Computed values

## RhPSe [Pca21, no. 29]
HSE06 results
calculated band gap: 1.7 eV